tetragonal PtNiAl2 intermetallic [I-4m2] | HSE03 | density of states N(E) averaged over approximately EF ± 0.2 eV: 0.184 states/eV per atom | average electron speed at the Fermi level: 9.706 10⁵ m/s | ΔE (vs. Fm-3m phase): 60.76 meV atom⁻¹
triclinic Mo2O2ICl7 [P1], +1.5% biaxial strain in the (100) plane | r2SCAN+rVV10 | CBM effective mass: 1.57 m_0
rhombohedral indium telluride (In7Te10) [R32], at 3 GPa | HSE06 | calculated Eg: 1.6 eV
trigonal vanadium niobium hafnium nitride (V3NbHf2N6) [P3m1], on the lattice of Cr3NbHf2N6 | r2SCAN | density of states N(E) averaged over approximately EF ± 0.4 eV: 0.567 states/eV per atom